Calculated properties

Compound, Case, Functional, Remark, Result
regular Si-O bond adjacent to the HfSiO4/Si(001) interface, "0.1 Å into the Si from interface 1, the upper (001) face of Si against HfSiO4, total charge 0, reaction: Si-O + HF → Si-F + H-O", r2SCAN meta-GGA, one path at one site in one model; not checked against measurements, forward activation energy 1.62 eV
Ge dangling bond back-bonded to three Ge atoms near the GeO2/Ge(001) interface, "1.5 Å into the Ge from interface 2, total charge 0, reaction: Ge-H + H2O → Ge-OH + H2", r2SCAN+rVV10, one path at one site in one model; not checked against measurements, forward activation energy 1.85 eV
O-Hf2 dangling bond near the amorphous-HfO2/monolayer-MoS2 heterointerface, "1.2 Å into the amorphous HfO2 from interface 1, total charge 0, reaction: O-H → bare O + H on a nearby anion", RPBE, one path at one site in one model; not checked against measurements, forward activation energy 0.88 eV; activation energy of the reverse reaction 0.15 eV; reaction energy 0.73 eV
a regular Si-O bond near the interface of HfO2 on Si(001), "0.4 Å into the Si from interface 1, the upper (001) face of Si against HfO2, total charge 0, reaction: Si-O + H2O → Si-OH + H-O", HSE06 hybrid DFT, one path at one site in one model; the bonds that change differ from those named; not checked against measurements, forward activation energy 1.42 eV; activation energy of the reverse reaction 0.86 eV; reaction energy 0.56 eV
oxygen vacancy near the Si4O5N2/Si(001) interface, "4.7 Å into the amorphous Si4O5N2 from interface 1, total charge 0, reaction: among the atoms of Si-Si + HF, a step that breaks F-H and forms Si-H and Si-F", r2SCAN meta-GGA, one path at one site in one model; a more direct path may be much lower; the start is hardly a minimum; may include a change elsewhere in the stack; the reactants have a lower arrangement; not checked against measurements, forward activation energy 0.00 eV
regular Al-O bond near the interface of Al2O3 on Ge(001), "0.9 Å into the amorphous Al2O3 from interface 1, the upper (001) face of Ge against Al2O3, total charge 0, reaction: Al-O + HF → Al-F + H-O", r2SCAN+rVV10, one path at one site in one model; a route with other bond changes is lower; not checked against measurements, forward activation energy 0.99 eV
"Si dangling bond with one back bond each to Ge, O and Si near the SiO2/Si0.5Ge0.5(001) interface (Si0.5Ge0.5 strained to Si)", "0.7 Å into the Si0.5Ge0.5 from interface 2, total charge 0, reaction: Si• + HF → Si-F + H", HISS, "one path at one site in one model; the released atom ends up bonded, not free; an end point may not be fully relaxed; the climb out of an intermediate well exceeds this barrier; more than one step, with one saddle converged; the path dips below its start; not checked against measurements", forward activation energy 0.33 eV
"threefold-coordinated Ga atom with one dangling bond and three N neighbours, near the interface between SiO2 and the polar faces of Al0.25Ga0.75N", "0.6 Å into the Al0.25Ga0.75N from interface 1, the metal face, (0001), of Al0.25Ga0.75N against SiO2, total charge 0, reaction: among the atoms of Ga-Cl + H2O, a step that breaks Al-Cl and forms Al-O", r2SCAN meta-GGA, one path at one site in one model; a more direct path may be much lower; may include a change elsewhere in the stack; the reactants have a lower arrangement; not checked against measurements, forward activation energy 0.38 eV